DFT results

Q: What does PET-OMat-S (machine-learned potential) give for a neutral Ti vacancy (V_Ti) in tetragonal Ti4Nb4Rh (space group I4/mmm, tetragonal) (27-atom cell, chemical potentials of the pure elements)?
A: The formation energy E_f is 2.51 eV.

Task: estimate the DFT-HSE06 result for neutral La on the Y site (La_Y) (site 3 of 3) in monoclinic LaY5As6 (space group C2/m, monoclinic) (36-atom cell, chemical potentials of the pure elements) (remark: doubtful: it includes the strain energy of another functional's geometry).
Answer: formation energy E_f 0.16 eV

Q: What does DFT-PBEsol give for neutral Sb on the In site (Sb_In) (site 3 of 3) in orthorhombic ordered In0.6Al0.4As0.2Sb0.8 (space group Imm2, orthorhombic) (30-atom cell, chemical potentials of the pure elements)?
A: The formation energy E_f is 1.46 eV.

Q: What does DFT-r2SCAN give for a neutral Au vacancy (next to 3 Au, 3 Ga, 3 In and 1 Sn) in Au3InGaSn (space group P21/m) (24-atom cell, from the pure elements)?
A: The formation energy E_f is 0.91 eV.

Q: What does r2SCAN+SOC give for a neutral Mo vacancy (Vac_Mo) in monoclinic VMo4Ge3 (space group C2/c, monoclinic) (32-atom cell, chemical potentials of the pure elements) (remark: doubtful: it includes the strain energy of another functional's geometry)?
A: The formation energy E_f is 1.19 eV.

Q: What does vdW-DF-C09 give for a neutral Se vacancy (V_Se) (next to 3 Cu and 1 Hf) in monoclinic Cu2HfSe3 (space group P2_1/m, monoclinic) (24-atom cell, chemical potentials of the pure elements) (remark: doubtful: it includes the strain energy of another functional's geometry)?
A: The formation energy E_f is 3.11 eV.

Q: What does PET-MAD-S 1.6 (machine-learned potential) give for the neutral He interstitial (He_i) in tetragonal Ta4CoSi (space group P4/mcc, tetragonal) (24-atom cell, chemical potentials of the pure elements)?
A: The formation energy E_f is 3.79 eV.

Q: What does r2SCAN+SOC give for neutral Ca on the Zr site (Ca_Zr) in tetragonal CaZrCu2 (space group P4/mmm, tetragonal) (32-atom cell, chemical potentials of the pure elements) (remark: doubtful: it includes the strain energy of another functional's geometry)?
A: The formation energy E_f is 0.30 eV.

Task: estimate the SevenNet-l3i5 (machine-learned potential) result for a neutral B interstitial in Hf3Zr3In (space group P63/m) (28-atom cell, from the pure elements).
Answer: formation energy E_f -1.14 eV

Q: What does DFT-PBEsol give for a neutral Cd vacancy (V_Cd) (site 6 of 6) in triclinic cadmium(II) sulfide (space group P1, triclinic) (36-atom supercell, Cd-rich conditions)?
A: The formation energy E_f is 4.09 eV.

Task: estimate the DFT-HSE06 result for a neutral Ca vacancy (V_Ca) in cubic CaPd7 (space group Fm-3m, cubic) (32-atom supercell, Pd-rich conditions) (remark: doubtful: it includes the strain energy of another functional's geometry).
Answer: formation energy E_f 0.79 eV

Task: estimate the GAM result for a neutral native Au interstitial (Au_i) in monoclinic AuSn3 (space group C2, monoclinic) (32-atom supercell, Sn-rich conditions) (remark: doubtful: it includes the strain energy of another functional's geometry).
Answer: formation energy E_f 1.94 eV

Q: What does DFT-HSE06 give for the neutral H interstitial (H_i) in triclinic Nb10Ga3Sn3 (space group P1, triclinic) (32-atom cell, chemical potentials of the pure elements) (remark: doubtful: it includes the strain energy of another functional's geometry)?
A: The formation energy E_f is -0.42 eV.

Task: estimate the MACE-MPA-0 (machine-learned potential) result for the neutral O interstitial (O_i) in trigonal Ti4CSb2P (space group P-3m1, trigonal) (32-atom cell, chemical potentials of the pure elements).
Answer: formation energy E_f -1.09 eV

Q: What does PET-OMAD-S (machine-learned potential) give for a neutral C vacancy (site 7 of 7) in Ta4Nb2TiC7 (space group Cm) (42-atom cell, from the pure elements)?
A: The formation energy E_f is 0.39 eV.

Task: estimate the DFT-HSE06 result for a neutral Pd vacancy (V_Pd) in rhombohedral Ba2PtPdGa6 (space group R-3m, rhombohedral) (40-atom cell, chemical potentials of the pure elements) (remark: doubtful: it includes the strain energy of another functional's geometry).
Answer: formation energy E_f 2.04 eV

Q: What does DFT-r2SCAN give for a neutral Se vacancy (V_Se) (site 2 of 2) in monoclinic ordered Mg0.2Cd0.8Se0.4Te0.6 (space group Cm, monoclinic) (30-atom cell, chemical potentials of the pure elements)?
A: The formation energy E_f is 3.23 eV.

Task: estimate the r2SCAN+SOC result for neutral Ga on the Sc site (Ga_Sc) (next to 2 Ga, 1 Se and 3 Te) in monoclinic Sc4GaTe2Se (space group P2/m, monoclinic) (32-atom cell, chemical potentials of the pure elements) (remark: doubtful: it includes the strain energy of another functional's geometry).
Answer: formation energy E_f 2.31 eV

Q: What does DFT-HSE06 give for a neutral P vacancy (V_P) (site 1 of 3) in tetragonal La2MnIr3P4 (space group P-4m2, tetragonal) (30-atom cell, chemical potentials of the pure elements) (remark: doubtful: it includes the strain energy of another functional's geometry)?
A: The formation energy E_f is -3.55 eV.

Q: What does r2SCAN+rVV10 give for the neutral O interstitial (O_i) in monoclinic In2NP (space group Cm, monoclinic) (36-atom cell, chemical potentials of the pure elements)?
A: The formation energy E_f is -1.59 eV.

Q: What does r2SCAN+rVV10 give for a neutral Se vacancy (next to 1 In and 3 Ti) in CuTi4InSe8 (space group I-4m2) (28-atom cell, from the pure elements)?
A: The formation energy E_f is 2.07 eV.

Task: estimate the rVV10 result for a neutral Se vacancy (V_Se) (site 1 of 6) in monoclinic ordered W0.25Mo0.75S0.5Se1.5 (space group Pm, monoclinic) (24-atom cell, chemical potentials of the pure elements).
Answer: formation energy E_f 2.68 eV

Task: estimate the DFT (LDA) result for the neutral H interstitial (H_i) in triclinic Mn2CuAs2O8 (space group P-1, triclinic) (26-atom cell, chemical potentials of the pure elements) (remark: doubtful: it includes the strain energy of another functional's geometry).
Answer: formation energy E_f -1.00 eV

Task: estimate the DFT (LDA) result for a neutral Zr vacancy (V_Zr) (site 2 of 2) in monoclinic Zr3Cr2N5 (space group C2/m, monoclinic) (30-atom cell, chemical potentials of the pure elements) (remark: doubtful: it includes the strain energy of another functional's geometry).
Answer: formation energy E_f 3.87 eV

Task: estimate the DFT-PBEsol result for a neutral Ni-on-Au antisite in La2Ni3AuAs4 (space group P-4m2) (40-atom cell, from the pure elements).
Answer: formation energy E_f -0.83 eV

Q: What does r2SCAN+SOC give for a neutral Mg vacancy (V_Mg) (13-fold site) in rhombohedral Mg4Ag2Cu (space group R-3m, rhombohedral) (28-atom cell, chemical potentials of the pure elements)?
A: The formation energy E_f is 1.21 eV.

Task: estimate the DFT-r2SCAN result for the neutral N interstitial (N_i) in trigonal La3RhAl3Ge2 (space group P31m, trigonal) (27-atom cell, chemical potentials of the pure elements).
Answer: formation energy E_f -0.84 eV

Q: What does PET-OMat-S (machine-learned potential) give for a neutral Bi vacancy (V_Bi) in tetragonal MnPd6Bi (space group P4/mmm, tetragonal) (32-atom cell, chemical potentials of the pure elements)?
A: The formation energy E_f is 2.21 eV.

Task: estimate the DFT-r2SCAN result for a neutral O vacancy (V_O) (site 2 of 5) in monoclinic NaBaScSi2O7 (space group P2_1/m, monoclinic) (24-atom cell, chemical potentials of the pure elements).
Answer: formation energy E_f 6.19 eV

Task: estimate the DFT-PBEsol result for the neutral B interstitial (B_i) in monoclinic Sc5Ir6Sn (space group C2/m, monoclinic) (24-atom cell, chemical potentials of the pure elements).
Answer: formation energy E_f 2.00 eV

Task: estimate the DFT-r2SCAN result for the neutral Li interstitial (Li_i) in trigonal TiSi3TaC5 (space group P3m1, trigonal) (40-atom cell, chemical potentials of the pure elements).
Answer: formation energy E_f 0.61 eV

Task: estimate the r2SCAN+D3(BJ) result for a neutral Se vacancy (V_Se) (site 2 of 4) in trigonal TaPt3Se8 (space group P-3m1, trigonal) (36-atom cell, chemical potentials of the pure elements).
Answer: formation energy E_f 2.00 eV